{"compound": "Ti2NiAl3", "space_group": "R-3m", "method": "r2SCAN+rVV10", "density of states within about 0.2 eV of the Fermi level [states/eV per atom]": 0.898}
{"compound": "ScAlN2", "space_group": "Cmmm", "method": "HSE", "remark": "doubtful: the cell and its end members may not have kept one structure", "energy of mixing from AlN and ScN in the P42/mnm structure [meV/atom]": 85.82}
{"compound": "PbGe8Si3", "space_group": "P3m1", "system": "[1-100]–[11-20] shear strain: +1.5%", "method": "GGA-PBEsol", "energy relative to the unstrained cell [meV/atom]": 0.543, "shear stress [GPa]": 0.381}
{"compound": "Cu2ZnSnS2Te2", "space_group": "Fmm2", "method": "LDA", "lowest optical phonon at the zone centre (negative if imaginary) [cm⁻¹]": 55.09}
{"compound": "Sb2S2Te", "space_group": "R-3m", "method": "rev-vdW-DF2", "lowest optical phonon at the zone centre (negative if imaginary) [cm⁻¹]": 51.15}
{"compound": "In6NP4As", "space_group": "R3", "system": "-1% biaxial strain in the (0001) plane", "method": "r2SCAN+rVV10", "remark": "doubtful: the gap is so narrow that the bands may be crossed or inverted", "computed smallest direct gap [eV]": 0.090}
{"compound": "BaMg2S3", "space_group": "P-3m1", "method": "PET-MAD-S 1.6 (machine-learned potential)", "elastic constant C44 [GPa]": 42.25, "Poisson's ratio (Hill average)": 0.257, "longitudinal speed of sound in a polycrystal [km/s]": 5.603, "transverse speed of sound in a polycrystal [km/s]": 3.203, "elastic Debye temperature [K]": 377.6}
{"compound": "AgZn2AlSeS3", "space_group": "Cm", "method": "r²SCAN", "static dielectric constant": 8.5}
{"compound": "Ga2S3", "space_group": "Imm2", "system": "+1% biaxial strain in the (001) plane, other dimensions held", "method": "SCAN+rVV10", "energy relative to the unstrained cell [meV/atom]": 1.176, "mean in-plane stress, positive in tension [GPa]": 0.920}
{"compound": "Li2GaAlSe4", "space_group": "I-42m", "method": "optPBE-vdW", "lowest optical phonon at the zone centre (negative if imaginary) [cm⁻¹]": 81.34}
{"compound": "HfTiSe2Te2", "space_group": "P2/m", "method": "r2SCAN+D3(BJ)", "volume [Å³ per atom]": 26.5}
{"compound": "stannite Cu2CdSnS4", "system": "uniaxial [001] strain of +2.4%, laterally clamped", "method": "PBE0", "computed smallest direct gap [eV]": 1.844, "energy relative to the unstrained cell [meV/atom]": 3.186, "uniaxial stress, positive in tension [GPa]": 1.960, "expt.": "unstrained Cu2CdSnS4 (stannite, I-42m): band gap 1.29 eV (direct)"}
{"compound": "YSc3GaN5", "space_group": "R3m", "method": "GGA-PBEsol", "remark": "doubtful", "mean lattice thermal conductivity at 300 K [W/(m K)]": 6.399, "lattice thermal conductivity across the c axis at 300 K [W/(m K)]": 7.828, "lattice thermal conductivity along the c axis at 300 K [W/(m K)]": 3.539, "mean lattice thermal conductivity at 300 K with a single isotope of each element [W/(m K)]": 6.413}
{"compound": "S", "space_group": "P42/mnm", "method": "rVV10", "density of states within about 0.2 eV of the Fermi level [states/eV per atom]": 0.572, "mean Fermi velocity [10⁵ m/s]": 4.943}
{"compound": "InAl2As3", "space_group": "Imm2", "method": "HSE", "computed band gap [eV]": 1.91}
{"compound": "AgSb3", "space_group": "P4/mmm", "method": "SG4", "density of states within about 0.2 eV of the Fermi level [states/eV per atom]": 0.468, "mean Fermi velocity [10⁵ m/s]": 9.479}
{"compound": "La2MnFeO6", "space_group": "R-3", "method": "r²SCAN", "formation energy [eV per atom]": -2.87}
{"compound": "fluorite-type PtSn2", "space_group": "Fm-3m", "system": "(110) in-plane biaxial strain of -2.4%", "method": "GGA-PBEsol", "remark": "without LO-TO splitting", "highest zone-center phonon frequency [cm⁻¹]": 158}
{"compound": "fluorite-type PtAl2", "space_group": "Fm-3m", "system": "[001]–[110] shear strain: +3.38%", "method": "HSE", "computed band gap [eV]": 0.00, "expt.": "unstrained PtAl2 (Fm-3m): band gap 0 eV (a metal, no gap)"}
{"compound": "AuPdIn", "space_group": "C2/m", "method": "r²SCAN", "volume [Å³ per atom]": 17.6}
{"compound": "Cs2LiOCl", "space_group": "P4/mmm", "method": "PET-MAD-S 1.6 (machine-learned potential)", "elastic constant C44 [GPa]": 7.80, "Poisson's ratio (Hill average)": 0.286, "longitudinal speed of sound in a polycrystal [km/s]": 3.305, "transverse speed of sound in a polycrystal [km/s]": 1.809, "elastic Debye temperature [K]": 199.8}
{"compound": "Zn5NiO6", "space_group": "C2/m", "method": "GGA-PBEsol", "computed band gap [eV]": 0.37}
{"compound": "Ba2HgO3", "space_group": "R-3m", "method": "HSE", "formation energy [eV per atom]": -1.98}
{"compound": "Au2InGaSe4", "space_group": "I-42m", "method": "HSE", "volume [Å³ per atom]": 26.1}
{"compound": "AuCd2GaO4", "space_group": "I-42m", "method": "r2SCAN+rVV10", "density of states within about 0.2 eV of the Fermi level [states/eV per atom]": 0.303}
{"compound": "MnO", "space_group": "Cmc21", "system": "(001) in-plane biaxial strain of -1%", "method": "HSE", "longest distance from Mn to its first shell of neighbours [Å]": 2.045, "strain normal to the (001) plane [%]": 1.085}
{"compound": "W3ZrTi2N6", "space_group": "P4/mmm", "method": "GGA-PBEsol", "volume [Å³ per atom]": 10.0}
{"compound": "NbRe3", "space_group": "P42/mmc", "method": "r²SCAN", "density [g/cm³]": 17.42, "mean distance to the nearest neighbour [Å]": 2.559, "lattice constant a [Å]": 5.028, "lattice constant c [Å]": 4.914, "mean distance from the Re site to its first shell of neighbours [Å]": 2.865}
{"compound": "La2AsTe", "space_group": "P4/mmm", "method": "GGA-PBEsol", "remark": "without LO-TO splitting", "highest zone-center phonon frequency [cm⁻¹]": 179}
{"compound": "CaAu4Sb2", "space_group": "R-3m", "method": "optB88-vdW", "formation energy [eV per atom]": -0.23}
{"compound": "Lu4SiGe3O14", "space_group": "R-3m", "method": "HSE06+BSE", "refractive index at 589 nm with excitons": 1.996}
{"compound": "MgHgZnSe3", "space_group": "P3m1", "method": "GGA-PBEsol", "remark": "without LO-TO splitting", "highest zone-center phonon frequency [cm⁻¹]": 290}